Simulation summary

Within r²SCAN+rVV10 with HSE06 band edges, P63/mmc MoSe2(0001) on P63/mmc Li3P(10-10) is found to have a valence offset (film less substrate) of -0.70 eV and a conduction offset (film less substrate) of -0.58 eV.
Pnma Sb2S3(100) on Pnma Bi2S3(100) was studied in r²SCAN+rVV10 with HSE06 band edges, where its valence offset (film less substrate) equals 0.32 eV.
Within r²SCAN+rVV10 with HSE06 band edges, orthorhombic CdP2(010) deposited on tetragonal HgCdTe2(100) [zincblende (110)] is found to have a valence offset (film less substrate) of -0.15 eV and a conduction offset (film less substrate) of 1.54 eV.
Within HSE06, I-42d CdSnP2(101) on I-42d ZnSnAs2(101), fit 3 (remark: not checked against measurements) is found to have a valence offset (film less substrate) of -0.42 eV and a conduction offset (film less substrate) of 0.12 eV.
Within r²SCAN+rVV10 with HSE06 band edges, ferroelectric orthorhombic HfO2(110) deposited on cubic Sc2O3(110) is found to have a valence offset (film less substrate) of 0.35 eV and a conduction offset (film less substrate) of 0.70 eV.
trigonal Ge2As2Te5(0001) deposited on hexagonal CdS(0001)A was studied in r²SCAN+rVV10 with HSE06 band edges, where its valence offset (film less substrate) equals 0.76 eV and its conduction offset (film less substrate) equals -0.98 eV.
Within r²SCAN+rVV10 with HSE06 band edges, rhombohedral Ba3W2O9(11-20) deposited on rhombohedral LaCuO2(11-20) is found to have a valence offset (film less substrate) of -1.26 eV and a conduction offset (film less substrate) of -0.15 eV.
tetragonal CuAlSe2(110) deposited on tetragonal ZnGeAs2(110) was studied in HSE06 (remark: not checked against measurements), where its valence offset (film less substrate) equals -0.70 eV and its conduction offset (film less substrate) equals 0.56 eV.
Within r²SCAN+rVV10 with HSE06 band edges, double perovskite Ca3WO6(10-1) deposited on cubic MgAl2O4(110) is found to have a valence offset (film less substrate) of -0.16 eV and a conduction offset (film less substrate) of -2.81 eV.
Ima2 Ba2In2O5(100) on R-3m CuCrO2(1-102) was studied in r²SCAN+rVV10 with HSE06 band edges, where its valence offset (film less substrate) equals 1.32 eV and its conduction offset (film less substrate) equals 0.24 eV.
Within r²SCAN+rVV10 with HSE06 band edges, orthorhombic CaTiO3(100) deposited on cubic CdSe(110) is found to have a valence offset (film less substrate) of -2.15 eV and a conduction offset (film less substrate) of 0.38 eV.
I41/a BaAu2O4(100) on 4H SiC(10-10) was studied in r²SCAN+rVV10 with HSE06 band edges, where its valence offset (film less substrate) equals -0.70 eV and its conduction offset (film less substrate) equals -0.84 eV.
Within r²SCAN+rVV10 with HSE06 band edges, cubic BaZrO3(110) deposited on high-temperature BaSiO3(001) is found to have a valence offset (film less substrate) of 0.71 eV and a conduction offset (film less substrate) of -1.07 eV.
Within r²SCAN+rVV10 with HSE06 band edges, rhombohedral InSe(0001) deposited on hexagonal BN(0001) is found to have a valence offset (film less substrate) of 1.23 eV and a conduction offset (film less substrate) of -3.17 eV.
Within r²SCAN+rVV10 with HSE06 band edges, trigonal SnSe2(0001) deposited on cubic ScN(100) is found to have a valence offset (film less substrate) of -0.97 eV and a conduction offset (film less substrate) of -0.63 eV.
Within r²SCAN+rVV10 with HSE06 band edges, hexagonal GaS(0001) deposited on chalcopyrite CuInTe2(001) is found to have a valence offset (film less substrate) of -0.47 eV and a conduction offset (film less substrate) of 0.98 eV.